Density: calculated and measured

orthorhombic S. Calculations give 2.17 g/cm³ with HSE06+D3 and 2.12 g/cm³ with r2SCAN+rVV10. Measurements give 2.08 g/cm³ (orthorhombic F, 298 K) and 2.07 g/cm³ (octahedral (orthorhombic), 273 K).

northupite (Na3Mg(CO3)2Cl). Calculations give 2.41 g/cm³ with r2SCAN. Experiment gives 2.38 g/cm³ (northupite, single crystal, natural crystals, suspension), 2.4 g/cm³ (northupite, calculated from unit cell, X-ray) and 2.366 g/cm³ (northupite).

TlS (I4/mcm). Calculations give 7.04 g/cm³ with PBE. Measurements give 7.61 g/cm³ (tetragonal).

lithiomarsturite (LiCa2Mn2Si5O14(OH)). Calculations give 3.25 g/cm³ with r2SCAN+U. Measurements give 3.27 g/cm³ (lithiomarsturite, calculated from X-ray cell) and 3.32 g/cm³ (lithiomarsturite, measured specific gravity, natural sample).